Calculated properties

## α-In2Se3/α-In2Se3 bilayer (top layer fourfold side down, bottom layer fourfold side up) undergoing interlayer translation from AcBbA BcCaB to AcBbA CaAbC, at -2% biaxial strain, sites lettered from the bottom, anions in capitals
optB86b-vdW results
remark: not checked against measurements; a layer's own planes slip at some shifts, so it may keep its form only by symmetry; sensitive to the choice of valence shells
binding energy between the layers: 18.92 meV/Å²
critical shear stress for interlayer sliding: 293 MPa

## bilayer of α-In2Se3-type Ga2Se3 (fourfold side down) on α-In2Se3-type Ga2Se3 (fourfold side up) sliding from AcBbA BaAcB to AcBbA CbBaC stacking, sites lettered from the bottom, anions in capitals
optB86b-vdW results
remark: not checked against measurements; sensitive to the choice of valence shells
interlayer binding energy (in AcBbA CbBaC stacking): 19.23 meV/Å²
peak interlayer shear stress (out of AcBbA CbBaC stacking): 340 MPa

## a 6-layer stack of MoS2 in AbA BcB CaC AbA BcB CaC stacking, sites lettered from the bottom, anions in capitals
LDA results
remark: not checked against measurements; the LDA lacks long-range dispersion
interlayer binding energy Eb per interface: 12.57 meV/Å²

## a bilayer of H-MoSTe (S-Mo-Te from the bottom) on MoSe2 sliding from AbA BaB to AbA CbC stacking, sites lettered from the bottom, anions in capitals, strained to a common lattice
LDA results
remark: not checked against measurements; the LDA lacks long-range dispersion
layer-layer binding energy in the AbA BaB registry: 13.56 meV/Å²

## 5-layer stack of BN in Ab Ca Ab Bc Cb stacking, sites lettered from the bottom, anions in capitals
LDA results
remark: not checked against measurements; the LDA lacks long-range dispersion
interlayer binding energy Eb per interface: 10.21 meV/Å²

## antiparallel (AP) bilayer with SnS2 above HfS2 in the sliding transition from initial AbC AcB to final AbC BaC stacking, sites lettered from the bottom, anions in capitals, strained to a common lattice
optB86b-vdW results
remark: not checked against measurements; sensitive to the choice of valence shells
interlayer binding energy (in AbC AcB stacking): 20.64 meV/Å²
sliding barrier (out of AbC AcB stacking): 19.52 meV per unit cell
sliding barrier per area (out of AbC AcB stacking): 1.701 meV/Å²
sliding barrier (out of AbC BaC stacking): 8.59 meV per unit cell
peak interlayer shear stress (out of AbC AcB stacking): 371 MPa

## 4-layer stack of GaSe in AbbA BccB CaaC AbbA stacking, sites lettered from the bottom, anions in capitals
r²SCAN+rVV10 results
remark: not checked against measurements
interlayer binding energy Eb per interface: 15.01 meV/Å²
ΔV (top vacuum − bottom vacuum): -52.9 mV
out-of-plane dipole moment per unit area P_2D (positive upward): -0.468 pC/m

## monolayer WS2 supported by a polar CuBiP2S6 monolayer, 2×2 on 1×1 cells, the polar layer strained to fit, the polar layer's dipole away from WS2, which lies on its side without the Cu
rev-vdW-DF2 results
remark: not checked against measurements
binding energy between the layers: 16.79 meV/Å²
d_int (distance between the layers' facing atomic planes): 3.250 Å
out-of-plane electrostatic potential difference Δφ, vacuum above minus below: -0.315 V

## antiparallel (AP) bilayer with SnSe2 above HfSe2 in the sliding transition from initial AbC AcB to final AbC BaC stacking, sites lettered from the bottom, anions in capitals, strained to a common lattice
rev-vdW-DF2 results
remark: not checked against measurements; sensitive to the choice of valence shells
interlayer binding energy (in AbC AcB stacking): 18.36 meV/Å²
sliding barrier (out of AbC AcB stacking): 20.03 meV per unit cell
sliding barrier per area (out of AbC AcB stacking): 1.616 meV/Å²
sliding barrier (out of AbC BaC stacking): 8.76 meV per unit cell
peak interlayer shear stress (out of AbC AcB stacking): 344 MPa

## stack of α-In2Se3-type In2S3 (fourfold side down), α-In2Se3-type In2S3 (fourfold side up) and α-In2Se3-type In2S3 (fourfold side up) (bottom to top) in AbBcA BaCcB CbAaC stacking, sites lettered from the bottom, anions in capitals
LDA results
remark: not checked against measurements; rough, as the gap is nearly or fully closed; the LDA lacks long-range dispersion
interlayer binding energy Eb per interface: 10.09 meV/Å²

## antiparallel bilayer of WS2 on MoS2 sliding from AbA BaB to AbA CbC stacking, sites lettered from the bottom, anions in capitals, strained to a common lattice
LDA results
remark: not checked against measurements; the LDA lacks long-range dispersion
layer-layer binding energy in the AbA BaB registry: 12.91 meV/Å²

## stack of MoSe2, MoSe2 and WSe2 (bottom to top) in AbA CaC BcB stacking, sites lettered from the bottom, anions in capitals, strained to a common lattice
LDA results
remark: not checked against measurements; the LDA lacks long-range dispersion
interlayer binding energy Eb per interface: 12.93 meV/Å²